DFT results

Co2Ga5Sr (#71) was studied in DFT (r2SCAN), where its heat of formation equals -0.30 eV/atom.

Ba4O12Ru3Zr (#166) was studied in DFT (PBEsol), where its cell volume per atom equals 13.7 Å³ per atom.

Within DFT (PBEsol), the (110) B2 uranium monoarsenide surface (14.6 Å film) is found to have a net magnetic moment μ of 1.35 μB per atom.

Within DFT-LDA, In5Pd6Zn (#12) (remark: doubtful: it includes the strain energy of another functional's geometry) is found to have a heat of formation of -0.50 eV/atom.

Within r²SCAN+SOC, a barium dopant on a strontium site (Ba_Sr) in B2Rh2Sr (#70) (1 in 8) is found to have a N(E) within ~0.4 eV of E_F of 0.229 states/eV per atom.

Within DFT (PBEsol), CoFe3Ni12 (#123) is found to have an elastic constant C13 of 181.8 GPa, an elastic constant C33 of 320.1 GPa, an elastic constant C44 of 151.6 GPa, a largest local magnetic moment (spin contribution) of 2.861 μB and a Hill-averaged Poisson ratio of 0.291.

Within hybrid DFT (HSE06), Cd3Pb4S2Se4Te (#8) (remark: doubtful: the cells may differ in a second way, such as a distortion that only some of them made, so their differences needn't come from the stated change) is found to have a calculated band gap of 1.00 eV.

Within DFT (r2SCAN), an iron dopant on a manganese site (Fe_Mn) in hexagonal CoGeMn (#194) (25% Fe) is found to have a N(E) within ~0.4 eV of E_F of 0.511 states/eV per atom, a spin polarisation near the Fermi level of -21.16 %, a M_tot per cell of 16.48 μB and a largest local magnetic moment (spin contribution) of 3.654 μB.

A neutral vacant silicon site (Va_Si) (site 1 of 2) in C4Si3Ti (#38) (64-atom cell) was studied in hybrid DFT (HSE06) (remark: doubtful), where its calculated widest gap in the density of states around E_F equals 0.791 eV.

ordered Hf0.75Zr0.25O2 (#6) was studied in DFT (r2SCAN), where its heat of formation equals -3.78 eV/atom.

Within DFT (r2SCAN), Co2Ti3 (#123) (remark: doubtful: two programs disagree under PBEsol) is found to have a net magnetic moment μ of 0.31 μB per atom.

The (001) surface of Ni2PtF8 (C2/m) (8.3 Å film) was studied in LDA+U (remark: not the ground state), where its largest local magnetic moment (spin contribution) equals 1.788 μB.

Within r²SCAN+SOC, a neutral Al vacancy (next to 3 N) in Al5N4As (Cm) (30-atom cell) is found to have a N(E) within ~0.4 eV of E_F of 0.196 states/eV per atom.

Within DFT (PBEsol), CrCuNi14 (#123) is found to have a N(E) within ~0.4 eV of E_F of 1.534 states/eV per atom, a spin polarisation near the Fermi level of -32.06 % and a largest local magnetic moment (spin contribution) of 0.842 μB.

Within BLYP, Al3Ga2N8Sc3 (#156) is found to have a calculated widest gap in the density of states around E_F of 2.761 eV and a calculated energy separation between the highest filled and lowest empty states of 2.761 eV.

Within HISS, a neutral Sr vacancy in Sr2Ag3In6 (P31m) (33-atom cell) is found to have a N(E) within ~0.4 eV of E_F of 0.342 states/eV per atom.

Within HSE06+D3, a two-dimensional crystal of Se8Sn3Zr (#10) (1 layer) is found to have an ionization potential of 6.44 eV.

A rhenium dopant on a magnesium site (Re_Mg) in wolframite-type magnesium molybdate (1 in 4) was studied in DFT (r2SCAN) (remark: doubtful: two programs disagree under PBEsol), where its ΔE_sub equals 5.54 eV.

Ni substituting for Pt in RuPt (C2/m) (1 in 18) was studied in hybrid DFT (HSE06), where its ΔE_sub equals 0.33 eV.

Na2O4RbSb (#121) was studied in hybrid DFT (HSE06), where its electron band mass equals 0.45 m_0.

A neutral selenium antisite on the germanium site (Se_Ge) (site 2 of 3) in Ge3Sb2Se2Te4 (#8) (33-atom cell) was studied in rVV10, where its N(E) within ~0.4 eV of E_F equals 0.330 states/eV per atom.

Within hybrid DFT (HSE06), the neutral selenium self-interstitial (Se_i) in ordered CaSe0.8Te0.2 (#87) (30-atom cell) is found to have a calculated widest gap in the density of states around E_F of 2.972 eV and a calculated energy separation between the highest filled and lowest empty states of 2.972 eV.

Within DFT (r2SCAN), CaPtRuSi2 (#119) is found to have a unit-cell edge length a of 4.096 Å and a c lattice constant of 10.04 Å.

A neutral selenium antisite on the bromine site (Se_Br) in AuBr2Se6 (#2) (27-atom cell) was studied in rVV10 (remark: doubtful: the average over energy may be far from the value at the Fermi level itself, and can even change the other way), where its N(E) within ~0.4 eV of E_F equals 0.354 states/eV per atom.